Simulation summary

Calculations on orthorhombic LiK2CsCl4 (Cmmm) with r²SCAN (remark: doubtful: the cell and its end members may not have kept one structure) yield an energy of mixing ΔE_mix (reference states: CsK3Cl4 and CsLi3Cl4, both in space group Cmmm) of -7.790 meV per atom.